First-principles data

[rVV10] AuInTe2 in Pccm, sheet, 4 layers: ionization energy = 5.27 eV
[rVV10] VSnPtSe6 in Cm, sheet, 1 layer (remark: doubtful): ionization energy = 5.39 eV
[DFT-HSE06] dirhodium trioxide(II), (100) face, 10.8 Å thick layer: ionization energy = 5.53 eV
[rVV10] monoclinic Ca2CdI6 in C2/m, 2D form, 3-layer: ionization energy = 6.59 eV
[BEEF-vdW] rhombohedral ScCuOS in R-3m, (11-20) face, 9.0 Å thick layer: ionization energy = 5.21 eV
[DFT-HSE06] In2Ga3Sb5 in I-4m2, (100) surface, 8.9 Å film: ionization energy = 4.84 eV
[vdW-DF2] monoclinic LaBrI2 in P21/m, (110) face, 11.6 Å thick layer: ionization energy = 6.65 eV
[DFT-HSE06] monoclinic SrCuBiSe3 in P21/m, (010) face, 6.1 Å thick layer: ionization energy = 4.92 eV
[DFT-r2SCAN] cubic LaNiBi in F-43m, (110) face, 7.0 Å thick layer: ionization energy = 3.50 eV
[HSE12s] monoclinic K2Se5 (dipotassium pentaselenide) in C2/m, (010) face, 12.4 Å thick layer: ionization energy = 4.84 eV
[HSE12s+SOC] orthorhombic ordered In0.8Ga0.2P0.8Sb0.2 in Imm2, (100) face, 8.4 Å thick layer: ionization energy = 4.94 eV
[MGGAC] orthorhombic Ra2PdO3 in Immm, (100) face, 7.9 Å thick layer: ionization energy = 1.84 eV
[DFT-PBEsol] orthorhombic TmSeO3Cl in Pnma, (010) face, 10.3 Å thick layer: ionization energy = 6.82 eV
[HISS] Cd5S3Te2 in R3m, (11-20) surface, 8.6 Å film: ionization energy = 6.30 eV
[r²SCAN+rVV10] CaO4Cl2, 2D form: ionization energy = 5.08 eV
[rev-vdW-DF2] tetragonal ordered AlP0.8Sb0.2 in I-4, (100) face, 8.8 Å thick layer: ionization energy = 4.93 eV